DFT results

compound, space group, case, method, remark, result
Ba5Sr4Ca4, "P-1, no. 2", "Y_Sr, on 1 of 8 sublattice sites", vdW-DF2, doubtful: it includes the strain energy of another functional's geometry, substitutional energy 0.4 eV
BaRh2F12, P-1, -, r2SCAN+D3(BJ), -, largest single-site spin moment (m_max) 1.056 μ_B
BaY3Ru, -, "(001) film, thickness: approx. 13 Å, indexing: ordered cell, substitution: La for outermost Ba", r2SCAN, -, E_vac − E_F 3.1 eV
TiMnFeAl, F-43m, "(110) surface, 6.2 Å film", r2SCAN, doubtful, N(E) within ~0.2 eV of E_F 0.675 states/eV per atom; electron spin polarization in an energy window around E_F -23.21 %; largest single-site spin moment (m_max) 3.436 μ_B